r²SCAN+rVV10 predicts that charge-compensated Al/Si co-doped polar orthorhombic HfO<sub>2</sub> (Pca2_1) with Al on 12.5% and Si on 6.25% of cation sites and vacancies on 3.12% of O sites (stress-free, one quasi-random Hf26Al4Si2O62 cell) has an effective coordination number of Al of 4.7, a mean bond length of Al of 1.885 Å, an effective coordination number of Hf of 6.2, a mean bond length of Hf of 2.104 Å, an effective coordination number of Si of 5.0 and a mean bond length of Si of 1.732 Å.
r²SCAN+rVV10 gives In-substituted wurtzite Al<sub>0.67</sub>Sc<sub>0.33</sub>N (12.5% cation-site substitution) (stress-free, one quasi-random Al26Sc16In6N48 cell) an effective coordination number of Al of 4.0, a mean bond length of Al of 1.911 Å, an effective coordination number of Sc of 4.0, a mean bond length of Sc of 2.083 Å, an effective coordination number of In of 4.0 and a mean bond length of In of 2.139 Å.
r²SCAN+rVV10 gives h-BN-like AlN with 8.33% B substitution on the cation sublattice, layers constrained to be planar (stress-free, one quasi-random Al44B4N48 cell) an effective coordination number of Al of 4.3, a mean bond length of Al of 1.920 Å, an effective coordination number of B of 3.0, a mean bond length of B of 1.553 Å, an effective coordination number of N of 3.6 and a mean bond length of N of 1.839 Å.
r²SCAN+rVV10 gives Gd-substituted wurtzite AlN (33.3% cation-site substitution) ((0001) film at +3% biaxial strain, one quasi-random Al32Gd16N48 cell) an effective coordination number of Al of 3.9, a mean bond length of Al of 1.945 Å, an effective coordination number of Gd of 4.2, a mean bond length of Gd of 2.291 Å, an effective coordination number of N of 3.3 and a mean bond length of N of 1.992 Å.
r²SCAN+rVV10 gives rock salt AlN with Mg on 4.17% of the cation sites and Ta on 2.08% of the cation sites (stress-free, one quasi-random Al45Mg2TaN48 cell) an effective coordination number of Al of 5.9, a mean bond length of Al of 2.022 Å, an effective coordination number of Ta of 6.0, a mean bond length of Ta of 2.056 Å, an effective coordination number of Mg of 6.0 and a mean bond length of Mg of 2.110 Å.
r²SCAN+rVV10 predicts that wurtzite AlN with Gd on 4.17% of the cation sites (stress-free, one quasi-random Al46Gd2N48 cell) has an effective coordination number of Al of 4.0, a mean bond length of Al of 1.895 Å, an effective coordination number of Gd of 4.0, a mean bond length of Gd of 2.206 Å, an effective coordination number of N of 3.9 and a mean bond length of N of 1.898 Å.
r²SCAN+rVV10 gives aluminum- and niobium-codoped HfO<sub>2</sub>, space group Pbcn (No. 60), cation-site fractions 12.5% Al and 12.5% Nb (stress-free, one quasi-random Hf24Al4Nb4O64 cell) an effective coordination number of Al of 5.5, a mean bond length of Al of 1.938 Å, an effective coordination number of Hf of 5.8, a mean bond length of Hf of 2.072 Å, an effective coordination number of Nb of 5.5 and a mean bond length of Nb of 1.978 Å.
r²SCAN+rVV10 predicts that zinc blende Al0.67Sc0.33N with Zn on 4.17% of the cation sites and Ti on 4.17% of the cation sites (stress-free, one quasi-random Al28Sc16Ti2Zn2N48 cell) has an effective coordination number of Al of 4.0, a mean bond length of Al of 1.911 Å, an effective coordination number of Sc of 4.0, a mean bond length of Sc of 2.072 Å, an effective coordination number of Zn of 4.0 and a mean bond length of Zn of 2.041 Å.